Calculated properties

Formula; Symmetry; System; Theory; Result
moly disilicide (MoSi2); I4/mmm; interstitial B diffusion, B at the maximum of the energy profile for [001] diffusion, with 6 Si and 2 Mo as neighbors; DFT-r2SCAN; "lower vibrational energy ħω of B perpendicular to the migration path (host atoms fixed) 85 meV; higher B vibrational frequency ħω normal to the jump path in a rigid host lattice 91 meV"
TiAlN2; I41/amd; B trapped at a vacancy of Ti, B next to 3 N, one Al atom moved from its own site to a site of Ti; DFT-r2SCAN; "ħω_min of the three B normal modes (frozen host) 78 meV; second-lowest of the three local vibrational mode energies of B (host atoms fixed) 104 meV; highest vibrational mode energy ħω of B (host atoms fixed) 105 meV"
molybdenum mononitride (MoN); Pnma; interstitial B diffusion, kick-out ground state (B substituting for N, the N ejected), highest-energy transition state for 2D diffusion within the (100) plane, 1 N neighbours of B, N atoms pushed off their sites; DFT-r2SCAN; "lower vibrational energy ħω of B perpendicular to the migration path (host atoms fixed) 85 meV; higher B vibrational frequency ħω normal to the jump path in a rigid host lattice 121 meV"